Computed values

At the r2SCAN level, the (10-12) surface of NiAs-type vanadium monotelluride shows a γ<sub>surf</sub> of 0.76 J m-2.
According to DD-r²SCANH with spin-orbit coupling, Bi<sub>2</sub>Ti<sub>2</sub>O<sub>7</sub> (bismuth pyrotitanate) (P2<sub>1</sub>2<sub>1</sub>2<sub>1</sub>) has a minimum direct energy gap less the fundamental gap with the dielectric-dependent hybrid DD-r²SCANH of 0.00 eV.
According to HSE06, RbAgIn<sub>2</sub>Te<sub>4</sub> (C2/c) has a calculated VBM–CBM gap of 1.57 eV.
According to r²SCAN+rVV10, CsK2P (P-3m1) has a magnetization M of 0.00 Bohr magnetons per atom.
According to linear response in r²SCAN, MoTc<sub>2</sub>Ga (Fm-3m) (spin-orbit: if heavy) has an EPC constant λ (r2SCAN, SOC-corrected where applicable) of 0.50.
According to r2SCAN, the (103) surface of Ho<sub>2</sub>Al (Pnma) has an electron work function of 3.23 eV.
At the r2SCAN level, the (01-1) surface of Bi<sub>8</sub>SiF<sub>6</sub> (P1) shows a γ<sub>surf</sub> of 0.13 J m-2.
At the r²SCAN, with independent particles level, W5Cu2Al13 (I4/m) shows a film extinction coefficient at 365 nm of 2.90 and a Re(ñ) of the film at 365 nm of 4.17.
According to the tool for HSE06 with many-body dispersion, carbon tetrafluoride phase II (scheme: MBD, parts: molecules) has a crystal lattice energy from the HSE06 hybrid functional without van der Waals corrections of -1.2 kJ/mol.
According to r²SCANh, Hf(CN2)F2 (P4/mmm) has an ε<sub>∞</sub> of 3.27, a frequency of the lowest-lying optic mode at the zone centre of 89 cm-1 and a maximum phonon frequency ω<sub>max</sub> at Γ (with NAC) of 2322 cm-1.
At the isotropic Eliashberg theory in r²SCAN level, Zr<sub>6</sub>TiN<sub>6</sub>H<sub>2</sub> (R3m) shows an isotropic Migdal–Eliashberg critical temperature of 0.0 K.
According to r2SCAN, Hf2CN (R-3m) has a crystallographic density D<sub>x</sub> of 13.20 g/cc, a decomposition energy ΔE<sub>d</sub> (compound minus competing phases) of 9 meV/atom, a cohesive energy of 7.90 eV per atom and a density of states at the Fermi level of 0.22 per eV per atom.
According to r²SCAN+rVV10, monoclinic zinc diarsenide has a magnetization M of 0.00 Bohr magnetons per atom.
According to r²SCAN+U, double perovskite La<sub>2</sub>MnTiO<sub>6</sub> has a magnetization M of 0.00 Bohr magnetons per atom.
At the r2SCAN level, TiRu3O8 (Immm) shows an average interband ε<sub>2</sub> from 800 to 2500 nm of 14.3, an average C<sub>abs</sub>/V of a small sphere in water (λ = 700–1350 nm) of 9.4 μm² per μm³ and an average C<sub>abs</sub>/V of a small sphere in water (λ = 400–700 nm) of 15.7 μm² per μm³.
According to HSE06, GeSi<sub>7</sub> (P-43m) has a calculated direct band gap of 0.96 eV.